HSE predicts that tetragonal CsRu₂As₂ [I4/mmm] (r2SCAN structure) has a product ρλ of resistivity and mean free path (constant mean free path, along a) of 17.1 ×10⁻¹⁶ Ω m², a product ρλ of resistivity and mean free path (constant mean free path, along c) of 70.8 ×10⁻¹⁶ Ω m² and a product ρλ of resistivity and mean free path (constant mean free path, from the conductivity's mean over directions) of 22.9 ×10⁻¹⁶ Ω m².

RPBE//r²SCAN+rVV10 gives the reaction IiPr → C9H15N2* + H* (by C-H scission; IiPr = 1,3-diisopropylimidazol-2-ylidene) on clean Mo(110) (1.12 nm² cell) (remark: not checked against measurements) a reaction energy (from the separated reactants to the adsorbed products, with the surface annealed) of -1.26 eV.